We ran r2SCAN+rVV10 on LiAgPdBr6 (space group P-31c) and found that its average Bader charge of Li is 0.90 e, its average Bader charge of Ag is 0.61 e, its average Bader charge of Pd is 0.70 e and its average Bader charge of Br is -0.37 e. We ran r2SCAN+rVV10 on EuBr3·6H2O (space group P2/c) and found that its average Bader charge of Eu is 2.18 e, its average Bader charge of O is -1.24 e, its average Bader charge of H is 0.61 e and its average Bader charge of Br is -0.69 e. We ran r2SCAN+rVV10 on CsGdNb6Cl18 (space group R3) and found that its average Bader charge of Cs is 0.88 e, its average Bader charge of Gd is 2.12 e, its average Bader charge of Nb is 1.39 e and its average Bader charge of Cl is -0.63 e. When ordered Sr0.5Ca0.5TiO3 (space group Pmc21) is calculated with DFT (r2SCAN), the average Bader charge of Sr is 1.61 e, the average Bader charge of Ca is 1.62 e, the average Bader charge of Ti is 2.33 e and the average Bader charge of O is -1.32 e. When KB3N2H12 (space group Cmcm) is calculated with DFT (r2SCAN), the average Bader charge of K is 0.86 e, the average Bader charge of B is 1.98 e, the average Bader charge of N is -1.56 e and the average Bader charge of H is -0.31 e. When Mn6Ge5 (space group C2/m) is calculated with DFT (r2SCAN), the average Bader charge of Mn is 0.48 e and the average Bader charge of Ge is -0.58 e. When Rb2Po (space group Fm-3m) is calculated with r2SCAN+rVV10, the average Bader charge of Rb is 0.75 e and the average Bader charge of Po is -1.50 e. When PuSe2Br2 (space group P-1) is calculated with r2SCAN+rVV10, the average Bader charge of Pu is 1.89 e, the average Bader charge of Se is -0.34 e and the average Bader charge of Br is -0.60 e. When CaNb2N4 (space group Cmcm) is calculated with DFT (r2SCAN), the average Bader charge of Ca is 1.49 e, the average Bader charge of Nb is 2.44 e and the average Bader charge of N is -1.59 e. We ran DFT (r2SCAN) on CaP3 (calcium triphosphide) (space group C2/m) and found that its average Bader charge of Ca is 1.47 e and its average Bader charge of P is -0.49 e. When Ti2TaAlC2 (space group P63/mmc) is calculated with DFT (r2SCAN), the average Bader charge of Ti is 1.44 e, the average Bader charge of Ta is 1.90 e, the average Bader charge of Al is -0.79 e and the average Bader charge of C is -2.00 e. When NaCoGaF6 (space group P-31c) is calculated with r2SCAN+U, the average Bader charge of Na is 0.92 e, the average Bader charge of Co is 1.55 e, the average Bader charge of Ga is 2.19 e and the average Bader charge of F is -0.78 e.